Calculated properties

Li3Si (Pm-3m) by PBE => average DOS within approximately ±0.2 eV of the Fermi level 0.483 states/eV per atom, average Fermi velocity 6.931 10⁵ m/s
Ba3Al2Si2 (Immm, #71), +0.5% biaxial strain parallel to (001) by PBEsol => average DOS within approximately ±0.2 eV of the Fermi level 0.517 states/eV per atom, strain energy 0.286 meV/atom, average in-plane stress (tensile positive) 0.375 GPa
ordered HTa0.5Nb0.5Se3 (R3, #146) by LAK => average DOS within approximately ±0.2 eV of the Fermi level 0.255 states/eV per atom
CoPd (P-6m2, #187), uniaxial [0001] strain of -1.5% by PBEsol => average DOS within approximately ±0.2 eV of the Fermi level 1.019 states/eV per atom, average Fermi velocity 3.319 10⁵ m/s, DOS spin polarization near EF -73.60 %, largest local magnetic moment (spin contribution) 1.913 Bohr magnetons, strain energy 2.888 meV/atom, uniaxial stress (tension positive) -4.847 GPa; vs experiment: unstrained CoPd (phase not stated): ordered moment = 2 μB (for Co, neutron diffraction)
In2AlAsBi2 (P3m1, #156), P = 2 GPa by PBE => average DOS within approximately ±0.2 eV of the Fermi level 0.066 states/eV per atom
ordered Ta0.2Nb0.8C (R-3m, #166), strained +0.75% in shear between [11-20] and [0001] by PBE => average DOS within approximately ±0.2 eV of the Fermi level 0.386 states/eV per atom, strain energy 0.486 meV/atom, σ_shear 1.823 GPa
PdPtNi2Si4 (Pm, #6), uniaxial [010] strain of +3% by SCAN => average DOS within approximately ±0.2 eV of the Fermi level 0.240 states/eV per atom
InGaCuO4 (R3m), +1.5% uniaxial strain along [11-20], other dimensions held by r2SCAN+D4 => average DOS within approximately ±0.2 eV of the Fermi level 0.136 states/eV per atom, DOS spin polarization near EF -93.39 %, largest local magnetic moment (spin contribution) 0.673 Bohr magnetons
Pb2SiC (Pmm2, #25), uniaxial [001] strain of -1.2% by rev-vdW-DF2 => average DOS within approximately ±0.2 eV of the Fermi level 0.350 states/eV per atom, average Fermi velocity 8.573 10⁵ m/s, uniaxial stress (tension positive) -0.332 GPa
RuNiGeSi (Pm), -3% biaxial strain in the (001) plane, other dimensions held by PBE (remark: doubtful) => average DOS within approximately ±0.2 eV of the Fermi level 0.280 states/eV per atom
hexagonal Ag2O (P-3m1), +3% biaxial strain in the (0001) plane by r2SCAN => average DOS within approximately ±0.2 eV of the Fermi level 0.548 states/eV per atom, average Fermi velocity 3.903 10⁵ m/s, strain energy 3.947 meV/atom, average in-plane stress (tensile positive) 1.540 GPa
Ti3Pt (Pm-3n), +3% uniaxial strain along [111], other dimensions held by r2SCAN => average DOS within approximately ±0.2 eV of the Fermi level 1.187 states/eV per atom